DFT results

- monoclinic Mg$_8$RhAu$_2$ (space group C2/m): r²SCAN reflectance (450 nm) 70 %, reflectance (550 nm) 65 %, reflectance (633 nm) 63 %, reflectance (650 nm) 64 %